Task: estimate the r2SCAN meta-GGA result for Ti2Te (I4/mmm).
Answer: V/N 18 Å^3/atom

Q: What does r2SCAN meta-GGA give for rhombohedral SrBaSbCl (R3m)?
A: The cell parameter a is 4.884 Å, the c-axis length is 21.84 Å, the crystallographic density Dx is 4.220 g/cm^3, the average nearest-neighbour interatomic distance is 3.321 Å and the mean Sb–neighbor distance (6 nearest neighbors) is 3.323 Å.